| formula | theory | result |
|---|---|---|
| P4/nmm AgLaOS(001) on Fm-3m YN(100) | r2SCAN+rVV10 with HSE06 band edges | valence band offset of AgLaOS with respect to YN -0.58 eV; conduction band offset of AgLaOS with respect to YN 0.75 eV |
| film of Zr₃GeO₈(001) on PtS(101) | r2SCAN+rVV10 with HSE06 band edges | valence band offset of Zr₃GeO₈ with respect to PtS -3.14 eV; conduction band offset of Zr₃GeO₈ with respect to PtS 1.01 eV |